Q: What does PET-OMat-S (machine-learned potential) give for the point defect Ge_P in Al3N2P in No. 119 (on 1 of 9 sublattice sites)?
A: The substitution energy is 1.82 eV.

Task: estimate the TASK result for LaScTl2Se4 in No. 10.
Answer: computed widest gap near the Fermi level 1.817 eV and computed gap between filled and empty levels 1.817 eV

Task: estimate the r²SCAN result for the point defect S_Cl (site 2 of 3) in La4InCl5 in No. 2 (on 1 of 20 sublattice sites).
Answer: substitution energy -0.67 eV

Task: estimate the rVV10 result for Pd2SeS3 in No. 4.
Answer: volume 20.4 Å³/atom

Q: What does LDA give for Zr2RuGe2 in No. 127?
A: The density of states within about 0.4 eV of the Fermi level is 0.460 states/eV per atom.

Q: What does PBEsol give for BaScAs in No. 129?
A: The bulk modulus is 24 GPa.

Task: estimate the LDA result for the (010) surface plane of MgCd3SSe3 in No. 8 (10.6 Å thick film).
Answer: electron affinity 4.52 eV

Task: estimate the HSE06 result for a neutral O interstitial in CaAu2 in Imma (24-atom cell).
Answer: density of states within about 0.4 eV of the Fermi level 0.249 states/eV per atom